First-principles data

Ba3Au3Ag2 (Cmcm), (010) surface, 11.6 Å film; r2SCAN; average DOS within approximately ±0.2 eV of the Fermi level: 0.469 states/eV per atom
hexagonal MgZnGa (P-6m2, no. 187), (11-20) surface plane, 6.5 Å thick film; r2SCAN+D3(BJ); workfunction: 4.2 eV
tetragonal RhCo8S8 (I4/mmm, no. 139); OFR2; average DOS within approximately ±0.4 eV of the Fermi level: 0.460 states/eV per atom
BaRhF6 (R-3m), O substituting for F, 1 in 18; r2SCAN; total magnetic moment per cell: 4 μ_B; highest spin magnetic moment among all atomic sites: 0.807 μ_B
SnGe (P63/mmc), (10-10) surface, 11.2 Å film, hydrogen-capped; PBEsol; calculated smallest valence-to-conduction band gap at the same k-point: 0.355 eV
tetragonal BaYCuNiO5 (P4mm, no. 99), Fe-on-Cu substitution, 1 in every 4 substituted; r2SCAN+rVV10 (remark: doubtful: it includes the strain energy of another functional's geometry); ΔE_sub: -3.7 eV
orthorhombic WMo (Amm2, no. 38), (010) surface plane, 4.4 Å thick film; AM05; workfunction: 4.3 eV
cubic CaCu3Ir4O12 (Im-3, no. 204), Au-on-Cu substitution, 1 in every 6 substituted; PBEsol; average DOS within approximately ±0.4 eV of the Fermi level: 0.629 states/eV per atom
cubic ScHfIrCu (F-43m, no. 216); vdW-DF-cx; average DOS within approximately ±0.2 eV of the Fermi level: 0.693 states/eV per atom; average vF: 3.958 10⁵ m/s
triclinic Zr5V2C2N5 (P1, no. 1); r2SCAN-L; average DOS within approximately ±0.4 eV of the Fermi level: 0.394 states/eV per atom
tetragonal Mg4VO5 (I4/m, no. 87), (001) surface plane, 4.2 Å thick film; PBEsol+SOC (remark: not the ground state); magnetic moment: 0.3 μB/atom
beta-magnesium molybdate (C2/m, no. 12), Zr-on-Mo substitution (site 1 of 2), 1 in every 4 substituted; AM05; total magnetic moment per cell: 2 μ_B; highest spin magnetic moment among all atomic sites: 0.602 μ_B